Q: What does r²SCAN give for YScAl2N4 (R3m)?
A: The theoretical smallest valence-to-conduction band gap at the same k-point is 1.650 eV.

Q: What does HLE16 give for Mg2Pb2SeTe3 (P-4m2, #115)?
A: The theoretical smallest valence-to-conduction band gap at the same k-point is 2.238 eV.

Q: What does HSE06 give for ordered AlP0.75As0.25 (Amm2, #38)?
A: The theoretical smallest valence-to-conduction band gap at the same k-point is 2.160 eV.

Q: What does HSE06 give for La2S2Te (Immm, #71)?
A: The theoretical smallest valence-to-conduction band gap at the same k-point is 3.002 eV.